ReB3 in P-6m2 | r²SCAN | magnetic moment per atom: 0.00 Bohr magnetons per atom